DFT results

| Compound | Case | Method | Remark | Result |
|---|---|---|---|---|
| amorphous mixed oxide of indium, gallium and zinc in the atomic proportions 1:4:1 | O atom (bonded to 1 In, 2 Ga and 1 Zn; to 1 In, 1 Ga and 1 Zn without the defect; 2.41 Å from the defect) at interstitial H (charge -1; as H on metal; nearest metals Zn at 1.7 Å, Zn at 1.7 Å, Ga at 2.6 Å, Ga at 3.1 Å and In at 3.3 Å) | HSE06 on r²SCAN geometries | such values missed their lab check; a learned potential made the glass; usually not the lowest form at this charge | C_Q(¹⁷O) 4.91 MHz |
| amorphous mixed oxide of indium, gallium and zinc in the atomic proportions 2:1:3 | O atom (bonded to 2 In and 1 Ga at 1.84 to 2.17 Å), melt-quench model no. 6, without defects | r²SCAN with semicore states | such values missed their lab check; a learned potential made the glass | C_Q(¹⁷O) 4.48 MHz |
| amorphous In-Zn oxide (In:Zn = 5:1) | O atom (bonded to 3 In and 1 Zn at 2.06 to 2.30 Å), defect-free, quenched sample 7 | LAK on r²SCAN geometries | such values missed their lab check; a learned potential made the glass | C_Q(¹⁷O) -1.47 MHz |
| amorphous In-Zn oxide (In:Zn = 1:1) | O atom (bonded to 2 In and 2 Zn; 3.63 Å from the defect) at an O vacancy (charge 0; the missing O was bonded to 1 In and 3 Zn; nearest metals In at 1.5 Å, Zn at 1.9 Å, Zn at 2.2 Å, Zn at 2.9 Å and Zn at 3.3 Å) | r2SCAN meta-GGA | such values missed their lab check; a learned potential made the glass | C_Q(¹⁷O) -1.15 MHz; quadrupolar asymmetry parameter η<sub>Q</sub> 0.40 |
| amorphous Ga-Zn mixed oxide with a molar Ga-to-Zn ratio of 2:1 | O atom (bonded to 2 Ga and 1 Zn at 1.83 to 2.01 Å) (the higher in coupling of 2 such), melt-quench model no. 8, without defects | LAK on r²SCAN geometries | such values missed their lab check; a learned potential made the glass | C_Q(¹⁷O) 5.48 MHz |
| amorphous mixed oxide of indium, gallium and zinc in the atomic proportions 3:2:1 | O atom (bonded to 3 In and 1 Ga at 2.07 to 2.23 Å), melt-quench model no. 8, without defects | r²SCAN with semicore states | such values missed their lab check; a learned potential made the glass; the sign means little, as η is near 1 | C_Q(¹⁷O) -2.12 MHz |
| amorphous Ga-Zn mixed oxide with a molar Ga-to-Zn ratio of 5:1 | O atom (bonded to 2 Ga and 1 Zn; 2.92 Å from the defect) at an O vacancy with one H 2.9 Å away (charge -1; as H on metal; the missing O was bonded to 3 Ga; the metals nearest to the vacant site are Ga at 1.6 Å, Ga at 1.6 Å, Ga at 2.1 Å, Ga at 3.4 Å and Ga at 3.4 Å) | HSE06 on r²SCAN geometries | such values missed their lab check; a learned potential made the glass; metals trap two of the electrons | C_Q(¹⁷O) 4.96 MHz |
| amorphous InGaZnO4 | O atom (bonded to 2 In and 2 Zn; 3.64 Å from the defect) at an O vacancy (charge +2; the missing O was bonded to 3 In; nearest metals In at 2.1 Å, In at 2.2 Å, In at 2.4 Å, Ga at 3.2 Å and In at 3.3 Å) | LAK on r²SCAN geometries | such values missed their lab check; a learned potential made the glass | C_Q(¹⁷O) -2.00 MHz |
| amorphous In-Ga mixed oxide with a molar In-to-Ga ratio of 1:5 | O atom (bonded to 2 In and 2 Ga; 3.54 Å from the defect) at an O vacancy (charge 0; the missing O was bonded to 1 In and 2 Ga; nearest metals Ga at 1.4 Å, In at 1.7 Å, Ga at 2.6 Å, Ga at 3.5 Å and Ga at 3.5 Å) | r2SCAN meta-GGA | such values missed their lab check; a learned potential made the glass; includes a lasting rearrangement of the glass | C_Q(¹⁷O) 3.66 MHz; quadrupolar asymmetry parameter η<sub>Q</sub> 0.13 |
| amorphous In-Ga-Zn oxide (In:Ga:Zn = 3:1:1) | O atom (bonded to 2 In and 1 Zn at 2.01 to 2.08 Å), defect-free, quenched sample 5 | r²SCAN with semicore states | such values missed their lab check; a learned potential made the glass | C_Q(¹⁷O) 6.14 MHz |
| amorphous In-Ga oxide (In:Ga = 1:1) | O atom (bonded to 3 In and 1 Ga; 3.21 Å from the defect) at an O vacancy holding one H (charge -1; as H on metal; the missing O was bonded to 4 In; nearest metals In at 2.0 Å, In at 2.1 Å, In at 2.3 Å, In at 2.4 Å and In at 3.8 Å) | HSE06 on r²SCAN geometries | such values missed their lab check; a learned potential made the glass; it may ionize in a larger cell; metals trap two of the electrons, and in HSE06 such forms are almost never as stable as charge +1 | C_Q(¹⁷O) 3.25 MHz |
| amorphous In-Ga mixed oxide with a molar In-to-Ga ratio of 2:1 | O atom (of a hydroxyl; neighbours In at 2.15 Å (which has 6 O), In at 2.16 Å (6 O); H at 0.969 Å; 0.97 Å from the defect) at interstitial H (charge +1; as a hydroxyl; nearest metals In at 2.5 Å, In at 2.6 Å, In at 2.8 Å, Ga at 2.9 Å and In at 3.0 Å) | HSE06 on r²SCAN geometries | such values missed their lab check; a learned potential made the glass; includes a lasting rearrangement of the glass | C_Q(¹⁷O) -6.75 MHz; quadrupolar asymmetry parameter η<sub>Q</sub> 0.57 |
| amorphous mixed oxide of indium, gallium and zinc in the atomic proportions 2:1:1 | O atom (bonded to 2 In and 2 Zn; 2.68 Å from the defect) at an O vacancy (charge 0; the missing O was bonded to 2 In, 1 Ga and 1 Zn; nearest metals Ga at 2.2 Å, Zn at 2.2 Å, In at 2.3 Å, In at 2.6 Å and In at 3.0 Å) | HSE06 on r²SCAN geometries | such values missed their lab check; a learned potential made the glass; includes a lasting rearrangement of the glass | C_Q(¹⁷O) 2.46 MHz |
| amorphous Ga-Zn oxide (Ga:Zn = 1:1) | O atom (bonded to 1 Ga and 3 Zn at 1.85 to 2.28 Å), defect-free, quenched sample 4 | r²SCAN with semicore states | such values missed their lab check; a learned potential made the glass | C_Q(¹⁷O) 4.40 MHz |
| amorphous In-Ga oxide (In:Ga = 3:1) | O atom (of a hydroxyl; neighbours Ga at 1.88 Å (which has 5 O), In at 2.16 Å (6 O), In at 2.63 Å (6 O); H at 0.991 Å; 0.99 Å from the defect) at interstitial H (charge -1; as a hydroxyl; nearest metals Ga at 2.3 Å, Ga at 2.4 Å, In at 2.8 Å, In at 3.0 Å and In at 3.1 Å) | HSE06 on r²SCAN geometries | such values missed their lab check; a learned potential made the glass; it may ionize in a larger cell; metals trap two of the electrons, and in HSE06 such forms are almost never as stable as charge +1; the sign means little, as η is near 1 | C_Q(¹⁷O) 5.70 MHz; quadrupolar asymmetry parameter η<sub>Q</sub> 0.76 |
| amorphous Ga-Zn oxide (Ga:Zn = 1:5) | O atom (bonded to 4 Zn; 2.70 Å from the defect) at interstitial H (charge -1; as H on metal; nearest metals Zn at 1.8 Å, Zn at 1.8 Å, Zn at 2.6 Å, Zn at 2.8 Å and Zn at 2.8 Å) | r2SCAN meta-GGA | such values missed their lab check; a learned potential made the glass; usually not the lowest form at this charge | C_Q(¹⁷O) 2.57 MHz; quadrupolar asymmetry parameter η<sub>Q</sub> 0.55 |